Simulation summary

monoclinic ordered PbCdSe0.5Te1.5 (Pm, no. 6) was studied in LDA, where its hole effective mass m_h* harmonically averaged over directions equals 0.694 m_e.

triclinic BeZn3Cd2S4Se2 (P1, no. 1) was studied in HSE, where its hole effective mass m_h* harmonically averaged over directions equals 0.435 m_e, its G_H equals 29.33 GPa, its E_VRH equals 76.93 GPa, its maximum zone-centre phonon frequency ω_max of the modelled cell equals 504.4 cm⁻¹, its ΔE_mix vs. Cmc21 Be2CdS2Se and Cmc21 Zn2CdS2Se equals 6.698 meV atom⁻¹ and its Voigt-Reuss-Hill Poisson ratio ν_VRH equals 0.312.